At the vdW-DF level, CaMgAu2 (space group P4/mmm) (+1.2% shear strain between [100] and [001]) shows a DOS within ~0.2 eV of E_F of 0.412 states/eV per atom, a mean Fermi velocity ⟨v_F⟩ of 8.144 10⁵ m/s, a strain energy per atom of 0.273 meV/atom and a stress in shear of 0.347 GPa.
According to HSE06, SnNbSSe₃ (space group P3m1) has a DOS within ~0.2 eV of E_F of 0.561 states/eV per atom.
According to vdW-DF-cx, CuAl2-type CuIn₂ has a DOS within ~0.2 eV of E_F of 0.384 states/eV per atom.
At the PBEsol level, RhTiSc (space group P6̄2m) shows a DOS within ~0.2 eV of E_F of 1.236 states/eV per atom, a modulus of rigidity (Hill average) of 30.08 GPa, a Hill-averaged Young's modulus of 83.68 GPa, an elastic modulus C11 of 169.0 GPa, an elastic modulus C12 of 123.0 GPa and an elastic modulus C13 of 99.32 GPa.
At the r²SCAN level, AgCuTi₄ (space group P4/mmm) shows a DOS within ~0.2 eV of E_F of 0.557 states/eV per atom.
According to r²SCAN, Al₄GaInPd₄ (space group C2/m) (uniaxial strain ∥ [001]: -1%) has a DOS within ~0.2 eV of E_F of 0.237 states/eV per atom, a strain energy per atom of 0.782 meV/atom and a stress along the uniaxial loading direction (positive for tension) of -1.504 GPa.
At the HSE06 level, SrYIn4 (space group I-4m2) shows a DOS within ~0.2 eV of E_F of 0.489 states/eV per atom.
According to HSE06, TiRh2Sn (space group I4/mmm) has a DOS within ~0.2 eV of E_F of 0.112 states/eV per atom.
According to HSE06, Zr6CuAg (space group Pm-3) has a DOS within ~0.2 eV of E_F of 0.857 states/eV per atom.
At the LDA level, TiN (space group P6₃/mmc) (input structure: wurtzite (B4)) shows a DOS within ~0.2 eV of E_F of 0.490 states/eV per atom and a mean Fermi velocity ⟨v_F⟩ of 4.831 10⁵ m/s.
At the BEEF-vdW level, Nb₂CN (space group I4₁/amd) shows a DOS within ~0.2 eV of E_F of 0.462 states/eV per atom.
At the HSE06 level, TiAl3-type Pt₃V (biaxially strained by +2% in the (100) plane) shows a DOS within ~0.2 eV of E_F of 0.608 states/eV per atom, a spin polarization ratio near the Fermi energy of 51.87 %, a highest spin magnetic moment among all atomic sites of 1.957 Bohr magnetons, a strain energy per atom of 10.88 meV/atom and a direction-averaged in-plane stress σ_ip (positive for tension) of 5.577 GPa. In experiments on unstrained Pt3V (phase not stated), the ordered moment is 1 μB (for V, 1.7 K, atomically ordered).
According to PBEsol, Al₂Ni₃ZnHf₂ (space group P4̄m2) has a DOS within ~0.2 eV of E_F of 0.476 states/eV per atom, a modulus of rigidity (Hill average) of 49.40 GPa, a Hill-averaged Young's modulus of 134.3 GPa, an elastic modulus C11 of 223.0 GPa, an elastic modulus C12 of 120.9 GPa and an elastic modulus C13 of 135.2 GPa.
According to HSE06, CuAgBa₂ (space group R3m) has a DOS within ~0.2 eV of E_F of 0.593 states/eV per atom and a mean Fermi velocity ⟨v_F⟩ of 4.367 10⁵ m/s.
At the HSE06 level, PtRuHfSc (space group F4̄3m) (using the ScHfRuCo cell parameters) shows a DOS within ~0.2 eV of E_F of 0.548 states/eV per atom and a mean Fermi velocity ⟨v_F⟩ of 5.456 10⁵ m/s.
At the r²SCAN level, ZnPtRhMn (space group F4̄3m) shows a DOS within ~0.2 eV of E_F of 0.352 states/eV per atom, a mean Fermi velocity ⟨v_F⟩ of 5.456 10⁵ m/s, a spin polarization ratio near the Fermi energy of 15.69 % and a highest spin magnetic moment among all atomic sites of 3.975 Bohr magnetons.
At the HSE06 level, Ag₂InAu (space group P4mm) shows a DOS within ~0.2 eV of E_F of 0.281 states/eV per atom.
According to PBEsol, PdIn (space group P6₃/mmc) has a DOS within ~0.2 eV of E_F of 0.347 states/eV per atom and a mean Fermi velocity ⟨v_F⟩ of 9.405 10⁵ m/s.
According to r²SCAN, Cd2Pb2P3Sb (space group C2) has a DOS within ~0.2 eV of E_F of 0.024 states/eV per atom.
According to LDA, GaCuNi₂ (space group I4̄m2) has a DOS within ~0.2 eV of E_F of 0.512 states/eV per atom and a mean Fermi velocity ⟨v_F⟩ of 4.976 10⁵ m/s.
According to TPSS, Sn₂Hf₂O (space group P3̄m1) has a DOS within ~0.2 eV of E_F of 0.485 states/eV per atom.
According to BEEF-vdW, AlCu₂AgS₄ (space group I4̄2m) has a DOS within ~0.2 eV of E_F of 0.833 states/eV per atom.
At the PBEsol level, Mn2AlSi (space group I4mm) shows a DOS within ~0.2 eV of E_F of 0.573 states/eV per atom, a mean Fermi velocity ⟨v_F⟩ of 2.156 10⁵ m/s, a modulus of rigidity (Hill average) of 101.9 GPa, a Hill-averaged Young's modulus of 257.6 GPa, an elastic modulus C11 of 354.8 GPa and an elastic modulus C12 of 54.05 GPa.
According to MS0, Sn₂AgZnSr (space group I4̄m2) (using the SrMgAgSn₂ cell parameters) has a DOS within ~0.2 eV of E_F of 0.227 states/eV per atom.